First-principles data

[r2SCAN with hybrid band edges] amorphous Si0.8Er0.2O1.9 on GaN (remark: a learned potential made the glass; 4f levels left out): valence-edge offset (barrier for holes from GaN into Si₀.₈Er₀.₂O₁.₉) = 1.682 eV
[r2SCAN with hybrid band edges] film of amorphous La₀.₅Sc₀.₅O₁.₂₉N₀.₁₄ on GaN (remark: a learned potential made the glass): valence-edge offset (barrier for holes from GaN into La₀.₅Sc₀.₅O₁.₂₉N₀.₁₄) = -0.377 eV
[r2SCAN with HSE06 band edges] crystalline Zr₃ScN₄/amorphous ZrO₂, with 4.5 interfacial O atoms per nm² (remark: a learned potential made the glass; doubtful): hole Schottky barrier = 3.778 eV
[r2SCAN with HSE06 band edges] Ti3Pb on amorphous ZrO2 (remark: a learned potential made the glass; doubtful): hole Schottky barrier = 4.152 eV
[r2SCAN with hybrid band edges] amorphous Y0.7Lu0.3O1.5 on GaN (remark: a learned potential made the glass): valence-edge offset (barrier for holes from GaN into Y₀.₇Lu₀.₃O₁.₅) = 1.10 eV
[r2SCAN with hybrid band edges] film of amorphous Nb₀.₇Ga₀.₃O₂.₂ on GaN (remark: a learned potential made the glass): valence-edge offset (barrier for holes from GaN into Nb₀.₇Ga₀.₃O₂.₂) = 1.368 eV
[r2SCAN with HSE06 band edges] Pd₃Ag/amorphous SiO₂ (remark: a learned potential made the glass; doubtful): hole Schottky barrier = 4.641 eV
[r2SCAN with HSE06 band edges] crystalline WZr/amorphous HfSiO₄ (remark: a learned potential made the glass; doubtful): hole Schottky barrier = 4.775 eV
[r2SCAN with HSE06 band edges] Ru3Ir on amorphous ZrO2 (remark: a learned potential made the glass; doubtful): hole Schottky barrier = 3.316 eV
[r2SCAN with hybrid band edges] film of amorphous LuScO₃ on GaN (remark: a learned potential made the glass): valence-edge offset (barrier for holes from GaN into LuScO₃) = 0.90 eV
[r2SCAN with hybrid band edges] film of amorphous Be₀.₈Ti₀.₂O₁.₂ on 4H-SiC (remark: a learned potential made the glass): valence-edge offset (barrier for holes from 4H-SiC into Be₀.₈Ti₀.₂O₁.₂) = 2.418 eV
[r2SCAN with hybrid band edges] film of amorphous Ca₀.₇Be₀.₃O on GaN (remark: a learned potential made the glass): valence-edge offset (barrier for holes from GaN into Ca0.7Be0.3O) = 1.145 eV
[r2SCAN with HSE06 band edges] MgMn/amorphous Al₂O₃ (remark: a learned potential made the glass; doubtful): hole Schottky barrier = 5.013 eV
[r2SCAN with HSE06 band edges] largely disordered NiTa/amorphous ZrO₂, with 2 interfacial O atoms per nm² (remark: a learned potential made the glass; doubtful): hole Schottky barrier = 3.971 eV
[r2SCAN with hybrid band edges] film of amorphous Ga₀.₇Ba₀.₃O₁.₃₅ on GaN (remark: a learned potential made the glass): valence-edge offset (barrier for holes from GaN into Ga₀.₇Ba₀.₃O₁.₃₅) = 0.969 eV
[r2SCAN with HSE06 band edges] largely disordered LuW/amorphous Al₂O₃ (remark: a learned potential made the glass; doubtful): hole Schottky barrier = 5.07 eV
[r2SCAN with HSE06 band edges] Zr3Mg on amorphous SiO2 (remark: a learned potential made the glass; doubtful): hole Schottky barrier = 5.835 eV
[r2SCAN with hybrid band edges] film of amorphous P₀.₆Hf₀.₄O₁.₉₇N₀.₂₂ on 4H-SiC (remark: a learned potential made the glass): valence-edge offset (barrier for holes from 4H-SiC into P₀.₆Hf₀.₄O₁.₉₇N₀.₂₂) = 1.584 eV
[r2SCAN with HSE06 band edges] crystalline OsPt on amorphous Al2O3 with 2 O/nm² between them (remark: a learned potential made the glass; doubtful): hole Schottky barrier = 3.16 eV
[r2SCAN with HSE06 band edges] Ir₃Ti/amorphous ZrO₂ (remark: a learned potential made the glass; doubtful): hole Schottky barrier = 3.292 eV
[r2SCAN with HSE06 band edges] Mg3Ru on amorphous SiO2 (remark: a learned potential made the glass; doubtful): hole Schottky barrier = 5.933 eV
[r2SCAN with HSE06 band edges] crystalline W₃TiN₄/amorphous HfO₂, with 7 interfacial O atoms per nm² (remark: a learned potential made the glass; doubtful): hole Schottky barrier = 3.016 eV
[r2SCAN with HSE06 band edges] ZrSi3 on amorphous Al2O3 (remark: a learned potential made the glass; doubtful): hole Schottky barrier = 4.347 eV
[r2SCAN with HSE06 band edges] largely disordered AlMg/amorphous HfO₂, with 2 interfacial O atoms per nm² (remark: a learned potential made the glass; doubtful): hole Schottky barrier = 4.545 eV
[r2SCAN with HSE06 band edges] crystalline Nb₃MoC₄/amorphous HfSiO₄, with 7 interfacial O atoms per nm² (remark: a learned potential made the glass; doubtful): hole Schottky barrier = 4.012 eV
[r2SCAN with HSE06 band edges] largely disordered SrW/amorphous HfO₂ (remark: a learned potential made the glass; doubtful): hole Schottky barrier = 4.571 eV
[r2SCAN with HSE06 band edges] Hf₃Fe/amorphous ZrO₂ (remark: a learned potential made the glass; doubtful): hole Schottky barrier = 4.236 eV
[r2SCAN with hybrid band edges] film of amorphous Si₀.₉Ga₀.₁O₁.₆₇N₀.₁₉ on 4H-SiC (remark: a learned potential made the glass): valence-edge offset (barrier for holes from 4H-SiC into Si₀.₉Ga₀.₁O₁.₆₇N₀.₁₉) = 2.743 eV
[r2SCAN with hybrid band edges] amorphous Hf0.7Al0.3O1.35N0.34 on GaN (remark: a learned potential made the glass): valence-edge offset (barrier for holes from GaN into Hf₀.₇Al₀.₃O₁.₃₅N₀.₃₄) = 0.088 eV
[r2SCAN with HSE06 band edges] largely disordered Pb/amorphous ZrO₂, with 4.5 interfacial O atoms per nm² (remark: a learned potential made the glass; doubtful): hole Schottky barrier = 3.368 eV
[r2SCAN with hybrid band edges] film of amorphous Nb₂Sr₂O₇ on 4H-SiC (remark: a learned potential made the glass): valence-edge offset (barrier for holes from 4H-SiC into Nb₂Sr₂O₇) = 2.966 eV
[r2SCAN with HSE06 band edges] crystalline NbOs on amorphous HfO2 with 7 O/nm² between them (remark: a learned potential made the glass; doubtful): hole Schottky barrier = 3.528 eV